{"formula": "triclinic CdAl2SeS3", "sg": "P1", "xc": "r2SCAN meta-GGA", "effective hole mass along a direction tilted 17° from the c axis [mₑ]": 1.3, "hole mass m_h at 17 degrees from [1−10] [mₑ]": 3.2, "hole mass m_h at 11 degrees from [111] [mₑ]": 4.4}
{"formula": "orthorhombic KYHgS3", "sg": "Cmcm", "xc": "r2SCAN+rVV10", "hole effective mass along b [mₑ]": 0.63, "m_h* along a [mₑ]": 1.8, "hole effective mass along [001] [mₑ]": 2.4}
{"formula": "monoclinic La2CoInO6", "sg": "P21/c", "xc": "r2SCAN+U", "hole effective mass along b [mₑ]": 4.1, "m_h* along a [mₑ]": 4.4, "effective hole mass along the ab-plane normal [mₑ]": 8.9}
{"formula": "monoclinic SrPmAgTe3", "sg": "P21/m", "xc": "r2SCAN+rVV10", "hole effective mass along b [mₑ]": 0.27, "m* of holes at 20° from the normal to (100) [mₑ]": 1.5, "effective hole mass along a direction tilted 20° from the c axis [mₑ]": 6.3}
{"formula": "NaAcOBr2", "sg": "P4/nmm", "xc": "r2SCAN+rVV10", "hole eff. mass (ab plane) [mₑ]": 2.9, "hole effective mass along [001] [mₑ]": 2.5}
{"formula": "monoclinic Ba2CuMnAl2F14", "sg": "C2/c", "xc": "r2SCAN+U", "hole effective mass along b [mₑ]": 26}
{"formula": "C18H30O24Zn3", "sg": "C2", "xc": "r2SCAN+rVV10", "hole effective mass along [001] [mₑ]": 9.8, "hole effective mass along b [mₑ]": 37}
{"formula": "K-jarosite (KFe3(SO4)2(OH)6)", "xc": "r2SCAN+U", "hole eff. mass (ab plane) [mₑ]": 1.1, "hole effective mass along [001] [mₑ]": 21}
{"formula": "3R-AgScO2", "xc": "r2SCAN meta-GGA", "hole eff. mass (ab plane) [mₑ]": 0.82, "hole effective mass along [001] [mₑ]": 1.3}
{"formula": "monoclinic K2Ce2SnSe6", "sg": "C2/m", "xc": "r2SCAN+rVV10", "m_h* along a [mₑ]": 3.4, "hole effective mass along b [mₑ]": 4.3}
{"formula": "LiBO2", "sg": "I-42d", "xc": "r2SCAN meta-GGA", "hole eff. mass (ab plane) [mₑ]": 2.0, "hole effective mass along [001] [mₑ]": 1.6}
{"formula": "BaGa2Te4", "sg": "I422", "xc": "r2SCAN+rVV10", "hole eff. mass (ab plane) [mₑ]": 0.93, "hole effective mass along [001] [mₑ]": 0.37}
{"formula": "monoclinic FeSeS", "sg": "P2/m", "xc": "r2SCAN meta-GGA", "hole mass m_h at 23 degrees from [10−1] [mₑ]": 0.55, "hole mass m_h at 12 degrees from [101] [mₑ]": 1.2, "hole effective mass along b [mₑ]": 1.3}
{"formula": "monoclinic Li4NiSeO6", "sg": "C2", "xc": "r2SCAN+U", "hole effective mass along b [mₑ]": 3.0, "hole mass m_h at 9 degrees from [101] [mₑ]": 3.2, "hole mass m_h at 9 degrees from [10−1] [mₑ]": 13}
{"formula": "rhombohedral SrTcF6", "sg": "R-3", "xc": "r2SCAN meta-GGA", "hole eff. mass (ab plane) [mₑ]": 14, "hole effective mass along [001] [mₑ]": 20}
{"formula": "orthorhombic HoSI", "sg": "Pmmn", "xc": "r2SCAN+rVV10", "m_h* along a [mₑ]": 0.74, "hole effective mass along [001] [mₑ]": 0.79, "hole effective mass along b [mₑ]": 1.3}